Computed values

GGA-PBEsol predicts that the (01-12) surface of Zr4W3Re5 (R-3m) has a surface energy of 3.1 J/m².

r2SCAN+rVV10 gives CuMg₃AlTe₅ (P2₁, monoclinic) a volume of 31 Å³ per atom.

r2SCAN+rVV10 predicts that Ag₂SiTe₃ (Imm2, orthorhombic) has a formation energy of 0.0 eV per atom.

r²SCAN gives Cs₃Ta₂As₄O₁₂Cl (C2/m, monoclinic) a net magnetic moment of 0.0 μB per atom.

r²SCAN predicts that Ti₂TaSiB₂ (Cmcm, orthorhombic) has a density of 7.50 g/cm³, an energy above competing phases of 130 meV/atom, a cohesive energy of 6.52 eV/atom and a states at Fermi level of 0.38 per eV per atom.

r²SCAN predicts that Sc₅GeNb₁₈S₃₆ (P312, trigonal) has a density of 4.53 g/cm³, an energy above competing phases of 2 meV/atom, a cohesive energy of 5.63 eV/atom and a states at Fermi level of 0.08 per eV per atom.

rev-vdW-DF2 predicts that HfSe₃ (Pbcn, orthorhombic) has a volume of 24 Å³ per atom.

r2SCAN+rVV10 gives Mg₃Sb₂As₂O₆F₆ (Fmm2, orthorhombic) a net magnetic moment of 0.0 μB per atom.

r²SCAN gives NaMnTe₂ (P-3m1, trigonal) a formation energy of -0.7 eV per atom.

r²SCAN predicts that UPt₆Pb (P4/mmm, tetragonal) has a calculated band gap of 0.0 eV.

r²SCAN predicts that NaSc₃In₂Se₆ (Cmcm, orthorhombic) has a formation energy of -1.5 eV per atom.

r2SCAN+rVV10 predicts that Mg2SiSb2Te (I-4m2) has a net magnetic moment of 0.0 μB per atom.

r²SCAN gives a (11-20) slab of Sr₄Zn₃Al₃Si₁₇ (R3c, rhombohedral) a work function of 3.6 eV.

r2SCAN+U+rVV10 predicts that CoCrO₄ (P622, hexagonal) has a density of 2.16 g/cm³ and an energy above competing phases of 135 meV/atom. In experiments on CoCrO4 (phase not stated), the density is 4 g/cm³ (298 K).

r2SCAN+rVV10 predicts that PbBi₂O₄ (I4/mmm, tetragonal) has a formation energy of -1.1 eV per atom.

r2SCAN+rVV10 gives a (103) slab of RhPt₂ (I4/mmm, tetragonal) a work function of 5.5 eV.

r2SCAN+rVV10 gives K₂BaB₃CN₂ (C2, monoclinic) a volume of 25 Å³ per atom.

r²SCAN predicts that KLiGdF₅ (P2₁/c, monoclinic) (remark: the magnetic order is undecided) has a largest atomic moment of 6.86 μB, a magnetisation of 0.73 T and a lead of parallel spins over the best other order of 0.0 meV per magnetic atom.

r2SCAN+rVV10 predicts that CuAu-ordered Ga2SbAs (P-4m2) has a density of 5.49 g/cm³, an energy above competing phases of 35 meV/atom and a cohesive energy of 3.26 eV/atom.

GGA-PBEsol predicts that a (310) slab of Ti₂Ir₃Zn (C2/m, monoclinic) has a work function of 4.8 eV.

r2SCAN+U predicts that Mg₁₅V₂O₁₈ (C2, monoclinic) has a volume of 9 Å³ per atom.

r2SCAN+rVV10 gives ZnSnP₂ (R3m, rhombohedral) a volume of 22 Å³ per atom.

r²SCAN predicts that the (102) surface of AgCuI2 (I-42d) has a surface energy of 0.1 J/m².

r²SCAN predicts that HfTaC₂ (Fd-3m, cubic) has a density of 13.58 g/cm³, an energy above competing phases of -14 meV/atom, a cohesive energy of 8.32 eV/atom and a states at Fermi level of 0.27 per eV per atom. Experiment gives Ta0.5Hf0.5C (alloy, rock salt, Fm-3m) a density of 13.6 g/cm³ (X-ray diffraction).